First-principles data

Bis(cyclopentadienyl)cobalt adsorbed on a full inhibitor layer of acetic acid (bound by AcOH + OH* → C2H3O2* + H2O; 0.7 per nm²) on methylated amorphous SiO₂ with 2.8 Si-CH₃/nm² and 1.4 OH/nm² (model of SiOCH) (surface cell area 1.45 nm², p = 10 Pa) was studied in transition-state theory on r2SCAN+rVV10 (remark: not checked against measurements; one patch of a glass that a learned potential made; the slab may have a lower form; with estimated vibrations), where its log10 of the equilibrium fractional coverage by the intact molecule at 250 °C, ignoring reactions equals -7.4.
Tricarbonyl(1,3-cyclohexadiene)ruthenium adsorbed on a full inhibitor layer of butanethiol (bound by BuSH → C4H9S* + ½ H2; 5.7 per nm²) on bare (0001) face of ruthenium (surface cell area 1.57 nm², p = 10 Pa) was studied in transition-state theory on r2SCAN+rVV10 (remark: not checked against measurements; with estimated vibrations), where its log10 of the equilibrium fractional coverage by the intact molecule at 250 °C, ignoring reactions equals -10.5.
Methoxo(methyl)bis(methylcyclopentadienyl)hafnium adsorbed on a full inhibitor layer of pyridine (bound by pyridine → C5H4N* + ½ H2; 4.7 per nm²) on bare (110) face of tungsten (surface cell area 1.48 nm², p = 10 Pa) was studied in transition-state theory on rev-vdW-DF2//r2SCAN+rVV10 (remark: not checked against measurements; with estimated vibrations), where its log10 of the equilibrium fractional coverage by the intact molecule at 250 °C, ignoring reactions equals -10.0.
(diethylamino)trimethylsilane adsorbed on amorphous Al2O3 with 7.2 OH per nm² (1.11 nm² cell, gas at 10 Pa) was studied in transition-state theory on r2SCAN+rVV10 (remark: not checked against measurements; one patch of a glass that a learned potential made; the slab has a lower form), where its log10 of the equilibrium fractional coverage by the intact molecule at 250 °C, ignoring reactions equals -5.0.